- N solute at the bcc Mo Σ13 (431)[-111] STGB, 0.99 solutes per nm² of boundary: DFT (PBEsol) (remark: the same calculation in r2SCAN missed its lab check) segregation energy at the most stable site, relative to the most stable site in bulk Mo (negative = bound) -1.65 eV